Calculated properties

MACE-MPA-0 (machine-learned potential) run on Mg3Pt4Ga [P4/mmm] finished: Voigt–Reuss–Hill shear modulus = 53.92 GPa, Young's modulus E in the Hill approximation = 142.1 GPa, elastic stiffness c11 = 201.3 GPa, elastic stiffness c12 = 80.27 GPa, elastic stiffness c13 = 110.2 GPa, elastic stiffness c33 = 165.1 GPa
SevenNet-0 (machine-learned potential) run on MnCd7SeTe7 [Pmm2] finished: Voigt–Reuss–Hill shear modulus = 9.72 GPa, Young's modulus E in the Hill approximation = 26.72 GPa, Poisson's ratio (Voigt–Reuss–Hill average) = 0.374, aggregate compressional wave velocity VP = 2.992 km/s, speed of sound (shear waves, polycrystal) = 1.341 km/s, Debye temperature ΘD from the average sound velocity = 137.9 K
SevenNet-l3i5 (machine-learned potential) run on Sr3Sc2Cr2As2O5 [I4/mmm] finished: Voigt–Reuss–Hill shear modulus = 21.01 GPa, Young's modulus E in the Hill approximation = 58.57 GPa, Poisson's ratio (Voigt–Reuss–Hill average) = 0.394, aggregate compressional wave velocity VP = 5.043 km/s, speed of sound (shear waves, polycrystal) = 2.113 km/s, Debye temperature ΘD from the average sound velocity = 275.1 K
AM05 run on TiGeO4 [I-4m2] finished: Voigt–Reuss–Hill shear modulus = 69.15 GPa, Young's modulus E in the Hill approximation = 185.4 GPa, elastic stiffness c11 = 353.0 GPa, elastic stiffness c12 = 108.8 GPa, elastic stiffness c13 = 145.4 GPa
PET-OMat-S (machine-learned potential) run on Fe2CoPd9 [P4/mmm] finished: Voigt–Reuss–Hill shear modulus = 64.11 GPa, Young's modulus E in the Hill approximation = 167.5 GPa, elastic stiffness c11 = 194.1 GPa, elastic stiffness c12 = 119.7 GPa, elastic stiffness c13 = 118.2 GPa, elastic stiffness c33 = 195.3 GPa
WC run on LiBC4N4 [P-43m] finished: Voigt–Reuss–Hill shear modulus = 5.40 GPa, Young's modulus E in the Hill approximation = 15.25 GPa, elastic stiffness c11 = 32.71 GPa, elastic stiffness c12 = 27.42 GPa, elastic stiffness c44 = 8.67 GPa
EAM (force field) run on NiPd2Fe [P4/mmm] finished: Voigt–Reuss–Hill shear modulus = 50.50 GPa, Young's modulus E in the Hill approximation = 137.7 GPa, elastic stiffness c11 = 210.7 GPa, elastic stiffness c12 = 141.7 GPa, elastic stiffness c13 = 153.8 GPa, elastic stiffness c33 = 193.4 GPa
DFT (r2SCAN) run on Rb2Pb3Te5 [C2/m], on the lattice of Rb2Ge3Te5 finished: Voigt–Reuss–Hill shear modulus = 7.24 GPa, Young's modulus E in the Hill approximation = 19.96 GPa, Poisson's ratio (Voigt–Reuss–Hill average) = 0.379, aggregate compressional wave velocity VP = 2.390 km/s, speed of sound (shear waves, polycrystal) = 1.054 km/s
MACE-MPA-0 (machine-learned potential) run on CrGaF6 [R-3] finished: Voigt–Reuss–Hill shear modulus = 46.47 GPa, Young's modulus E in the Hill approximation = 98.12 GPa, elastic stiffness c11 = 84.70 GPa, elastic stiffness c12 = -20.59 GPa, elastic stiffness c13 = 30.86 GPa, elastic stiffness c33 = 122.6 GPa
MACE-MPA-0 (machine-learned potential) run on RhCo5 [P-62m] finished: Voigt–Reuss–Hill shear modulus = 91.16 GPa, Young's modulus E in the Hill approximation = 237.7 GPa, elastic stiffness c11 = 335.5 GPa, elastic stiffness c12 = 149.4 GPa, elastic stiffness c13 = 116.5 GPa, elastic stiffness c33 = 380.9 GPa
PET-OMAD-S (machine-learned potential) run on PbVO3 [P4/mmm] finished: Voigt–Reuss–Hill shear modulus = 88.07 GPa, Young's modulus E in the Hill approximation = 229.6 GPa, Poisson's ratio (Voigt–Reuss–Hill average) = 0.303, aggregate compressional wave velocity VP = 5.909 km/s, speed of sound (shear waves, polycrystal) = 3.140 km/s, Debye temperature ΘD from the average sound velocity = 464.4 K
DFT (r2SCAN) run on BaTaRhO6 [P312] finished: Voigt–Reuss–Hill shear modulus = 33.64 GPa, Young's modulus E in the Hill approximation = 90.30 GPa, elastic stiffness c11 = 188.5 GPa, elastic stiffness c12 = 100.2 GPa, elastic stiffness c13 = 60.57 GPa, elastic stiffness c33 = 101.8 GPa
DFT (r2SCAN) run on HfSTe [F-43m] finished: Voigt–Reuss–Hill shear modulus = 22.65 GPa, Young's modulus E in the Hill approximation = 57.18 GPa, elastic stiffness c11 = 64.43 GPa, elastic stiffness c12 = 27.89 GPa, elastic stiffness c44 = 26.15 GPa, Poisson's ratio (Voigt–Reuss–Hill average) = 0.262
MACE-MPA-0 (machine-learned potential) run on CaTiH4 [R-3m], on the lattice of SrTiH4 finished: Voigt–Reuss–Hill shear modulus = 37.10 GPa, Young's modulus E in the Hill approximation = 83.94 GPa, elastic stiffness c11 = 82.66 GPa, elastic stiffness c12 = 13.88 GPa, elastic stiffness c13 = 12.46 GPa, elastic stiffness c33 = 99.49 GPa
r2SCAN+rVV10 run on SiBi4Se7 [P-3m1] finished: Voigt–Reuss–Hill shear modulus = 22.99 GPa, Young's modulus E in the Hill approximation = 56.95 GPa, elastic stiffness c11 = 89.77 GPa, elastic stiffness c12 = 23.52 GPa, elastic stiffness c13 = 20.69 GPa
SevenNet-0 (machine-learned potential) run on Sr5Cd [P4/mmm] finished: Voigt–Reuss–Hill shear modulus = 7.92 GPa, Young's modulus E in the Hill approximation = 20.15 GPa, elastic stiffness c11 = 28.51 GPa, elastic stiffness c12 = 5.27 GPa, elastic stiffness c13 = 10.53 GPa, elastic stiffness c33 = 23.28 GPa